orthorhombic nickel manganese oxide (Ni3MnO4) in Cmmm by r²SCAN+U, quasi-harmonic to first order → mean linear thermal expansion at 300 K by r2SCAN+U 9.9 10⁻⁶/K, mean linear thermal expansion from 300 to 1000 K by r2SCAN+U 11.5 10⁻⁶/K, mean Grüneisen parameter at 300 K by r2SCAN+U 1.61, thermal pressure coefficient at 300 K by r2SCAN+U 5.72 MPa/K